First-principles data

monoclinic Au1 Bi1 Se3 Sr1 in P21/m, No. 11
functional: r2SCAN+rVV10
remark: metallic, and in good metals electrons carry most of the heat
K/G: 2.30
compressional wave velocity: 3.14 km/s
transverse wave speed c_T: 1.65 km/s
average sound velocity: 1.84 km/s
Debye temp.: 185 K
minimal lattice thermal conductivity (k_min): 0.41 W/(m K)

hexagonal Co1 Ga3 Ge2 La3 in P-62m, No. 189
functional: r²SCAN
magnetic moment on the cobalt atom: 0.90 μB